Calculated properties

| formula | space group | system | method | remark | calculated lowest direct band-gap energy E_dir [eV] | experiment |
|---|---|---|---|---|---|---|
| CdPb3Te4 | R-3m, #166 | - | DFT-r2SCAN | - | 1.113 | - |
| Ag2Se(100) surface | Pnma, #62 | 10.5 Å film | HISS | doubtful: the cells may differ in a second way, such as a distortion that only some of them made, so their differences needn't come from the stated change | 1.476 | bulk Ag2Se (P212121): band gap 0.08 eV (293 K) |
| FSeY(11-20) surface | P63/mmc, #194 | 7.9 Å film | HISS | - | 3.497 | - |
| F4Zr(001) surface | P21/c, #14 | 15.3 Å film | DFT-r2SCAN | - | 5.508 | - |
| Ag2CdGeSe3Te(010) surface | Cm, #8 | 8.4 Å film | HISS | - | 2.187 | - |
| low-temperature orthorhombic CNNa(001) surface | Pmmn, #59 | 14.6 Å film | HISS | - | 6.958 | - |
| BCsF4(001) surface | Pnma, #62 | 11.5 Å film | HISS | - | 10.36 | - |
| F6NaRb2Rh(110) surface | Fm-3m, #225 | 12.0 Å film | DFT-HSE06 | - | 3.987 | - |
| Mg6SSe5 | C2/m, #12 | - | HSEsol | - | 2.821 | - |
| CaSnO3 | Pnma | (100) surface, 8.5 Å film | HISS+SOC | - | 4.042 | - |
| Ge2STe | P21/m | (100) surface, 11.5 Å film | DFT-HSE06 | doubtful: the cells may differ in a second way, such as a distortion that only some of them made, so their differences needn't come from the stated change | 1.431 | - |
| CaO2 | - | (001)-cut slab, about 14 Å thick, with Ba for the outermost Ca | DFT-PBEsol | doubtful | 1.340 | - |